Calculated properties

Task: estimate the HSEsol result for orthorhombic Li2ZnF4 (space group Imma, No. 74).
Answer: cell volume per atom 10.2 Å^3/atom

Task: estimate the Boltzmann equation in the hybrid HSE06, with Ca's mass set to 87.6 result for tetragonal calcium wolframate (CaWO4) (space group I4_1/a, No. 88) (temperature: 300, mass of: Ca, mass: 87.6).
Answer: wave-like tunneling fraction of κL at 300 K from the HSE06 Boltzmann transport equation with one element's atomic mass altered 14.05 %, proportion of heat-carrying phonon scattering due to 4-phonon interactions at 300 K (Peierls-Boltzmann equation, HSE06 hybrid functional, one element assigned a different mass) 6.2 %, κL-weighted median phonon MFP at 300 K (HSE06 BTE, one element's atomic mass modified) 5.4 nm, lattice thermal conductivity along the a axis at 300 K from the Boltzmann transport equation using HSE06, with the mass of one element altered 2.37 W m-1 K-1, BTE-calculated LTC along the b axis at 300 K using the HSE06 hybrid functional with one element assigned a different mass 2.37 W m-1 K-1 and κph parallel to c at 300 K from the Peierls–Boltzmann equation at the HSE06 level, with one element assigned a different mass 2.33 W m-1 K-1

Task: estimate the DFT-HSE06 result for CsMgScS3 (space group Cmcm).
Answer: calculated Eg (direct) 3.57 eV

Task: estimate the DFT-HSE06 result for GaAlN2 (space group P3m1).
Answer: calculated band gap Eg 4.20 eV

Q: What does DFT-PBEsol give for pyrochlore LHO?
A: The shear modulus of elasticity is 92 GPa and the modulus of elasticity is 235 GPa.

Q: What does DFT-r2SCAN give for the (111) surface of Ca2Zn7Ga (space group P-4m2)?
A: The surface energy per unit area is 0.99 J m⁻².

Task: estimate the DFT-r2SCAN result for tetragonal SmMnSbO (102) (space group P4/nmm, No. 129) (remark: 4f levels left out).
Answer: VBM depth below vacuum 3.71 eV

Q: What does DFT-r2SCAN give for cubic Sc3GaO6 (space group Ia-3, No. 206)?
A: The calculated band gap Eg is 3.29 eV.

Task: estimate the r²SCAN+U result for orthorhombic RbTlTe (space group Pnma, No. 62).
Answer: formation energy -0.82 eV atom⁻¹

Q: What does Eliashberg theory (on r²SCAN's linear response, with PBEsol's spin-orbit correction) give for tetragonal TaPt6Zn (space group P4/mmm, No. 123)?
A: The Sommerfeld constant from r2SCAN with any spin-orbit coupling correction included is 11.14 mJ/(mol K²), the anisotropic Migdal–Eliashberg critical temperature Tc (r²SCAN, SOC-corrected where applicable) is 0.0 K, the electron-phonon coupling constant λ is 0.24, the superconducting Tc within the isotropic approximation to Eliashberg theory is 0.0 K, the λep⟨(ħω)²⟩ in r²SCAN, including any correction for spin–orbit coupling is 44 meV² and the ω_log (r2SCAN, with any SOC correction) is 11.9 meV.

Q: What does strained cells' levels (r²SCAN, without spin-orbit coupling) give for orthorhombic CaCd2S3 (space group Imm2, No. 44)?
A: The hole deformation potential is 1.6 eV.

Task: estimate the DFT-r2SCAN result for the (100) surface of LiSn4Se8 (space group F-43m).
Answer: vacuum work function 4.89 eV